First-principles data

1. Cl at the Σ3 CSL twist boundary on the (110) plane of bcc Mo, dopant on Mo site, 2.37 dopant atoms/nm²: r²SCAN + Landauer transport (remark: this method missed its lab check on pure metals' clean boundaries; the solute changed the boundary's structure; may not be converged) ΔRA relative to the clean boundary 0.359 fΩ m², ASR (area-specific resistance) 1.12 fΩ m², mean probability of electron backscattering at the interface 56.4 %, Landauer–Büttiker conductance per unit area 0.5043 ×10¹⁵ S/m²
2. Al at the Σ17 (410)[001] symmetric tilt grain boundary in fcc Cu, substituting for Cu, 3.79 solute atoms per nm²: r²SCAN + Landauer transport (remark: this method missed its lab check on pure metals' clean boundaries; may not be converged) ΔRA relative to the clean boundary 0.040 fΩ m², ASR (area-specific resistance) 0.169 fΩ m², mean probability of electron backscattering at the interface 16.1 %, Landauer–Büttiker conductance per unit area 0.9527 ×10¹⁵ S/m²
3. symmetric Σ5 [001] tilt grain boundary on the (310) plane of CsCl-type NiAl containing Cl in place of Ni, segregant areal density 1.29 nm^-2: r²SCAN + Landauer transport (remark: this method missed its lab check on pure metals' clean boundaries) ΔRA relative to the clean boundary 0.223 fΩ m², ASR (area-specific resistance) 0.797 fΩ m², mean probability of electron backscattering at the interface 44.4 %, Landauer–Büttiker conductance per unit area 0.5569 ×10¹⁵ S/m²
4. Mg at the symmetric (10-11)[1-210] tilt GB in Ru (hcp), dopant on Ru site, 7.6 dopant atoms/nm²: LAK + Landauer transport (remark: the same calculation in r2SCAN missed its lab check on pure metals' clean boundaries; may not be converged) ΔRA relative to the clean boundary 0.797 fΩ m², ASR (area-specific resistance) 1.08 fΩ m², mean probability of electron backscattering at the interface 63.8 %, Landauer–Büttiker conductance per unit area 0.5887 ×10¹⁵ S/m²